Calculated properties

Formula & Symmetry & Method & Formation energy [eV/atom] & measured \\
\hline
Os₂SiB & Pnma & r2SCAN & -0.2 & - \\
Sc₃Ni₂₀B₆ & Fm-3m & r2SCAN & -0.4 & - \\
YGeB & P-6m2 & r2SCAN & -0.6 & - \\
Na₂Se (sodium selenide) & Cmce & r2SCAN+rVV10 & -1.2 & Na2Se (Fm-3m): formation enthalpy -343.2 kJ/mol \\